First-principles data

| crystal | system | theory | remark | log10 of the rate of passing over the activation barrier in s⁻¹ per available site, gas reactant at 1 Torr, 150 °C | log10 of the rate of passing over the activation barrier in s⁻¹ per available site, gas reactant at 1 Torr, 250 °C | log10 of the rate of passing over the activation barrier in s⁻¹ per available site, gas reactant at 1 Torr, 350 °C |
|---|---|---|---|---|---|---|
| α-cristobalite SiO₂(101) with 4.9 × 10¹⁴ F atoms per cm² | ligand transfer F* + BF2Cl → Cl* + BF3, which hands Cl to a top Si atom (originally bonded to 3 O and 1 F), periodic surface cell, 1.63 nm² in area | transition-state theory on RPBE//r²SCAN+rVV10 | r2SCAN+rVV10 missed its lab check on barriers | -18.7 | -15.0 | -12.4 |